tetragonal RhU2C2 (I4/mmm) was studied in PBEsol, at 300 K with vibrations, where its mean atomic volume at T = 300 K from the PBEsol functional with lattice vibrations equals 14.52 Å^3/atom.
orthorhombic Ga5MnV (Cmmm) was studied in PBEsol, at 300 K with vibrations, where its mean atomic volume at T = 300 K from the PBEsol functional with lattice vibrations equals 14.72 Å^3/atom.
B20 cobalt monosilicide was studied in PBEsol, at 300 K with vibrations, where its mean atomic volume at T = 300 K from the PBEsol functional with lattice vibrations equals 10.66 Å^3/atom.